Formula  System  Method  Remark  ΔΔE_TS (covered − clean, each vs. gas phase) [eV]
CH3CH(CH3)OH* → CH3C(CH3)OH* + H* step on an Ru(0001) slab with 1.9 chd per nm² already adsorbed  1.59 nm² cell, chd: 1,3-cyclohexadiene  rev-vdW-DF2  this method missed its lab check on clean surfaces' barriers; the clean surface's cell may differ in width  0.20
reaction Ni(Me-amd)2* → Ni(Me-amd)* + Me-amd* on Al/Ni-terminated NiAl(110) precovered with 11.0 H per nm²  1.64 nm² cell, Me-amd: N,N'-dimethylacetamidinate  optB88-vdW//rev-vdW-DF2  the same calculation in rev-vdW-DF2 missed its lab check on clean surfaces' barriers; the barrier may be far too high, as the path may not begin at the reactant's lowest pose; it binds differently on the clean surface  0.86
reaction WO2Cl2* + Si* → WO2Cl* + SiCl* on Si-terminated tetragonal WSi2(112) precovered with 12.9 O per nm²  1.24 nm² cell  optB88-vdW//rev-vdW-DF2  the same calculation in rev-vdW-DF2 missed its lab check on clean surfaces' barriers; the barrier may be far too high, as the path may not begin at the reactant's lowest pose; the surface itself rearranges; the layer rearranges into a higher form than its reference, and a lower one may exist; may include a further rebuilding of the surface; only an estimate, as no saddle converged; it binds differently on the clean surface  6.00
MoOCl4(a) → MoOCl3(a) + Cl(a) on Si-terminated t-MoSi2(112) predosed to a coverage of 5.6 I atoms/nm²  1.24 nm² cell  rev-vdW-DF2  this method missed its lab check on clean surfaces' barriers; the surface itself rearranges; the layer rearranges into a higher form than its reference, and a lower one may exist; the search may have missed a lower arrangement of the layer; it binds differently on the clean surface  1.64
formation of a CH3C(CH2)(CH3)N ligand from surface-bound Mo((CH3)3CN)2(N(CH3)2)2 with loss of H*, giving Mo(CH3C(CH2)(CH3)N)((CH3)3CN)(N(CH3)2)2* on Mo(321) with a 5.4 Si/nm² precoverage  1.67 nm² cell  RPBE//rev-vdW-DF2  the clean surface was searched harder than the layer  1.31
Al(CH3)3* dissociation to Al(CH3)2* + CH3* on Rh(111) with 1.9 acac/nm² preadsorbed  1.57 nm² cell, acac: acetylacetonate  optB88-vdW//rev-vdW-DF2  the same calculation in rev-vdW-DF2 missed its lab check on clean surfaces' barriers; the clean surface's cell may differ in width  0.31
Ir(CH2CHCH2)3* → Ir(CH2CHCH2)2(CH2CCH2)* + H* on Ir(111) precovered with 5.6 CO/nm²  1.61 nm² cell  RPBE//rev-vdW-DF2  the barrier may be too low, as DFT didn't follow the whole path; it binds differently on the clean surface  1.08
reaction SiH2Cl2* → SiH2Cl* + Cl* on Si-terminated IrSi(011) (axes b < a < c) precovered with 7.6 Si per nm²  1.57 nm² cell  r²SCAN+rVV10//rev-vdW-DF2  the same calculation in rev-vdW-DF2 missed its lab check on clean surfaces' barriers; the clean surface's value is doubtful; it binds differently on the clean surface  0.49
surface reaction Si3H8_ad → SiH3SiHSiH3_ad + H_ad on Si-terminated Mo3Si(110) in the presence of 14.8 coadsorbed F per nm²  1.35 nm² cell  RPBE//rev-vdW-DF2  the surface itself rearranges; counts from the reactant's rearranged layer; may include a further rebuilding of the surface; it binds differently on the clean surface  2.93
reaction Co(CH2CHCH2)(CO)3* → Co(CH2CHCH2)(CO)2* + CO* on Co/Si-terminated CoSi(100) precovered with 5.1 I per nm²  1.56 nm² cell  optB88-vdW//rev-vdW-DF2  the same calculation in rev-vdW-DF2 missed its lab check on clean surfaces' barriers; it binds differently on the clean surface; the clean surface's value is doubtful  2.86
reaction Ni(CH2CHCH2)(Cp)* → Ni(cyclo[CCHCHCHCH])(CH2CHCH2)* + H* on Ni/Si-terminated NiSi(111) precovered with 2.6 N(CH3)2 per nm²  1.16 nm² cell  RPBE//rev-vdW-DF2  the barrier may be too high, as the path starts above the reactants' lowest state; the layer rearranges into a higher form than its reference, and a lower one may exist; it binds differently on the clean surface  1.71
reaction Ru(acac)2(CO)2* → Ru(acac)2(CO)* + CO* on Al-terminated RuAl(100) precovered with 2.5 CH3 per nm²  1.61 nm² cell, acac: acetylacetonate  RPBE//rev-vdW-DF2  the clean surface was searched harder than the layer; it binds differently on the clean surface  -0.91
surface reaction SiH3Cl_ad → SiH2Cl_ad + H_ad on Si-terminated NiSi2(111) in the presence of 15.6 coadsorbed Ni per nm²  1.15 nm² cell  optB88-vdW//rev-vdW-DF2  the same calculation in rev-vdW-DF2 missed its lab check on clean surfaces' barriers; it binds differently on the clean surface  -1.65
the reaction SiH3N(CH3)2* → N(CH3)2* + SiH3* on Si-terminated C54-TiSi2(111) precovered with 1.7 C6H6 per nm²  1.82 nm² cell  optB88-vdW//rev-vdW-DF2  the same calculation in rev-vdW-DF2 missed its lab check on clean surfaces' barriers; the barrier may be too high, as the path starts above the reactants' lowest state; the clean surface's cell may differ in width; the clean surface's value is doubtful  -0.08
reaction Co(CO)3(NO)* → Co(CO)2(NO)* + CO* on Si-terminated CoSi2(111) whose surface already holds 2.7 N(CH3)2 per nm²  1.12 nm² cell  optB88-vdW//rev-vdW-DF2  the same calculation in rev-vdW-DF2 missed its lab check on clean surfaces' barriers; DFT didn't follow the whole path; the clean surface's value is doubtful; it binds differently on the clean surface  -0.32
reaction SiCl* → Cl* + Si* on Ni-terminated δ-Ni2Si(100) (axes b < a < c) precovered with 3.8 SiCl per nm²  1.05 nm² cell  optB88-vdW//rev-vdW-DF2  the same calculation in rev-vdW-DF2 missed its lab check on clean surfaces' barriers; the clean surface's value is doubtful  0.11
surface reaction SiH3CH3_ad → SiH2CH3_ad + H_ad on Si-terminated TaSi2(10-12) in the presence of 15.7 coadsorbed F per nm²  1.53 nm² cell  rev-vdW-DF2  this method missed its lab check on clean surfaces' barriers; the layer has a lower arrangement that the search missed; the surface itself rearranges; counts from the reactant's rearranged layer; the search may have missed a lower arrangement of the layer; may include a further rebuilding of the surface; it binds differently on the clean surface  0.96
dissociation of adsorbed Si3H8 into adsorbed SiH3SiH2SiH2 and adsorbed H on the Si-terminated (011) surface of MnP-type RhSi (b < a < c setting) precovered with 10.1 F per nm²  1.58 nm² cell  r²SCAN+rVV10//rev-vdW-DF2  the same calculation in rev-vdW-DF2 missed its lab check on clean surfaces' barriers; the layer has a lower arrangement that the search missed; the surface itself rearranges; counts from the reactant's rearranged layer; may include a further rebuilding of the surface; a lower path, on which other bonds change too, may exist; the barrier may be too low, as DFT didn't follow the whole path; the clean surface was searched harder than the layer; DFT didn't follow the whole path; it binds differently on the clean surface  0.36
AlH(CH3)2* ⟶ AlH(CH3)* + CH3* on Al/Sc-terminated Al3Sc(111) with a prior CH3 areal density of 8.6 per nm²  1.16 nm² cell  rev-vdW-DF2  this method missed its lab check on clean surfaces' barriers; it binds differently on the clean surface  2.09